First-principles data

When an ordered monolayer of the amine C10H6F17N (R-NH2 → RNH2*, R = 1H,1H,2H,2H-perfluorodecyl) on bare (0001)-oriented α-Al2O3 substrate (2.04 molecules per nm², 2 per cell) is calculated with BEEF-vdW on rev-vdW-DF2 geometries (remark: not checked against measurements), the average reaction energy per adsorbate (uncoated surface and gas as reference, negative = favourable) is -2.47 eV.

We ran PBEsol on HSE06 geometries on the complex formed by a C atom occupying an O lattice site and an O vacancy defect in m-ZrO2 (charge -1, spin 1/2, on the O site with 4 Zr at a mean 2.21 Å and the O site with 3 Zr at a mean 2.09 Å, about C1 symmetry) and found that its net spin magnetization summed over all C sites is 0.05 electrons, its net spin magnetization summed over all O sites is 0.26 electrons and its net spin magnetization summed over all Zr sites is 0.69 electrons.

We ran PBEsol on r2SCAN+rVV10 geometries on scandium substituted on the hafnium site at the 180° domain wall on (010) in ferroelectric Pca2_1 Hf0.5Zr0.5O2 (with the tetragonal pattern kept and the polar layers in register, cations ordered in planes that alternate along c, charge -1, defect at (0, 0, 0) of the non-polar parent's cell, one defect per 53 Å² of wall, wall moving with oxygen staying in its cation tetrahedron) (remark: not checked against measurements) and found that its barrier to domain-wall motion in the defect-free reference, same wall area is 0.127 eV.

When an H atom (neighbours Ga at 1.57 Å (which has 4 O); nearest O at 2.39 and 2.56 Å) at interstitial H (charge -1; as H on metal; nearest metals Ga at 1.6 Å, In at 2.5 Å, In at 2.8 Å, In at 3.1 Å and Ga at 3.2 Å) in InGaZnO4 with an amorphous structure is calculated with r²SCAN (remark: such values missed their lab check, which had only other elements; a learned potential made the glass; usually not the lowest form at this charge), the ²H quadrupole coupling constant C_Q is 0.071 MHz and the quadrupolar asymmetry is 0.02.

We ran r²SCAN on chromium-doped ZrO2 in the polar Pca2_1 phase, Cr on 12.5% of cation sites with compensating V_O on 3.12% of O sites (stress-free, one quasi-random Zr28Cr4O62 cell) (remark: not checked against measurements) and found that its cell length a is 5.252 angstrom, its lattice constant b is 5.042 angstrom and its c lattice parameter is 5.090 angstrom.

When wurtzite-type GaN containing Ge at 6.25% of cation sites and charge-balancing cation vacancies at 2.08% of cation sites (stress-free, one quasi-random Ga44Ge3N48 cell, uniform polarization reversal through the layered hexagonal structure) is calculated with DFT-LDA (remark: the same calculation in r2SCAN+rVV10 missed its lab check; real films switch at far lower fields), the intrinsic switching field from the maximum slope of the energy path, forward is 38.9 MV/cm and the intrinsic coercive field for backward switching, from the steepest slope of the energy path is 38.8 MV/cm.

When the reaction Mo(NMe2)4 → Mo(NMe2)3* + NMe2* (Mo(NMe2)4 = tetrakis(dimethylamido)molybdenum) on clean Co(0001) surface (0.84 nm² cell, gas at 10 Pa) is calculated with transition-state theory on optB88-vdW//r2SCAN+rVV10 (remark: r2SCAN+rVV10 missed its lab check on sticking probabilities; crowded by its periodic images), the log10 of the forward rate constant from the adsorbed state (s⁻¹) at 250 °C is 9.4.

We ran harmonic transition-state theory on optB88-vdW//rev-vdW-DF2 on the surface reaction TaBr5* + SiI3* ⟶ TaBr4* + SiBrI3* on the Si-terminated TaSi2(10-12) slab (remark: the same calculation in rev-vdW-DF2 missed its lab check on barriers; the barrier may be far too high, as the path may not begin at the reactant's lowest pose; only an estimate, as no saddle converged) and found that its log10 k_fwd (s⁻¹ per site, unit coverages) at 200 °C is 1.7, its log10 k_fwd (s⁻¹ per site, unit coverages) at 300 °C is 3.6, its log10 k_fwd (s⁻¹ per site, unit coverages) at 400 °C is 5.0 and its log₁₀(k_−1/s⁻¹), reverse step, per site with θ = 1 for each reacting adsorbate, T = 300 °C is 8.7.

We ran transition-state theory on HSE06-D3(BJ)//r2SCAN+rVV10 on the reaction O-HfBr3* + H2O → O-HfBr2(OH)* + HBr (co-reactant's ligand exchange; following O-H* + HfBr4 → O-HfBr3* + HBr; the grafted Hf is bonded to one O and one OH of the surface) on α-cristobalite SiO2(101) with 4.9 single silanols per nm² (1.63 nm² cell) (remark: r2SCAN+rVV10 missed its lab check on barriers; the products lie above the transition state) and found that its log10 of the reaction rate per free site in s⁻¹ from the gas at 1 Torr and 200 °C is 2.2, its log10 of the reaction rate per free site in s⁻¹ from the gas at 1 Torr and 300 °C is 2.4, its log10 of the reaction rate per free site in s⁻¹ from the gas at 1 Torr and 400 °C is 2.6, its log k (base 10, s⁻¹) referenced to the adsorbed state, T = 100 °C is 1.1, its log k (base 10, s⁻¹) referenced to the adsorbed state, T = 200 °C is 3.9 and its log k (base 10, s⁻¹) referenced to the adsorbed state, T = 300 °C is 5.7.

When [Ru(H2O)6]³⁺(aq) + C2H3O2⁻(aq) ⇌ [Ru(C2H3O2)(H2O)5]²⁺(aq) + H2O (ligand, in any protonation state: acetate) is calculated with r2SCAN-D4/SMD//B3LYP-D4 with 12 explicit outer waters (remark: the same calculation in ωB97M-V/SMD missed its lab check; the method's mean absolute error on like measurements is 1.9 log units; a structure keeps a stray imaginary mode), the log K for binding at 25 °C is 5.5.

We ran r²SCAN on interstitial H at the coincidence interface of Pnma NiSi(010) with Ta-terminated WC-type TaN(0001) (most stable interstitial site, one solute atom per 1.42 nm², matched at 5:19 surface cells, rotated by 7.4°, TaN strained by 3.5% and -3%) (remark: not checked against measurements; an idealized interface, with no sites tried inside the TaN) and found that its interstitial segregation energy with respect to bulk NiSi (negative if segregation is exothermic) is -1.28 eV.

We ran r2SCAN-D4/SMD//B3LYP-D4 on HF attack on Si(OH)3-CH2SiH3 (a cluster representing SiC or SiCO) in water leading to Si–C cleavage (1 further explicit water, etchant at 1 mol/L, dissociative path) (remark: this method missed its lab check; the change with temperature is unreliable) and found that its log10 of the per-bond transition state theory rate in s⁻¹ at 80 °C in 1 M etchant is -9.8.

When tetragonal ZrO2 (P42/nmc) with cation sites 12.5% occupied by V and 3.12% vacant as charge compensation (stress-free, one quasi-random Zr27V4O64 cell) is calculated with r2SCAN+rVV10 (remark: the tetragonal cell is distorted, and is tetragonal only on average), the average Z*_Born(V) is 5.02 e, the average Z*_Born(Zr) is 5.49 e and the average Z*_Born(O) is -2.63 e.

When an Al atom occupying a Zr lattice site in HfZrO4 (space group Pc, monoclinic) (polar orthorhombic phase, Hf and Zr in alternate (001) planes, charge +1, spin 1, about C1 symmetry, nucleus: Hf with 7 O at 2.09 to 2.21 Å, 2.17 Å from the atom with the most spin) is calculated with PBEsol on HSE06 geometries (remark: a lower, rearranged state exists; the isotropic part lacks core polarization), the A_iso(¹⁷⁷Hf) is -7.76 MHz and the ¹⁷⁷Hf anisotropic hyperfine parameter b (A∥ = a + 2b) is -0.33 MHz.

When O-vacancy defect near the interface of an amorphous Al2O3 film on amorphous InGaZnO4 (6.4 Å into the amorphous InGaZnO4 from interface 1, total charge +1, reaction: H in the O vacancy → the vacancy + H on a nearby anion) is calculated with HSE (remark: one path at one site in one model; an end point may not be fully relaxed; may include a change elsewhere in the stack; the path dips below its start; not checked against measurements), the activation energy of the forward reaction is 0.96 eV.

When the reactant complex of the gas-phase addition MoOF4 + CH3OH → Mo(CH3O)(OH)F4 (singlet) is calculated with ωB97X-D3(BJ), the entropy minus the summed entropies of the isolated reactants, all at 1 bar and 298 K is -149.6 J/(mol K) and the Hirshfeld charge of the first reactant fragment is -0.23 e.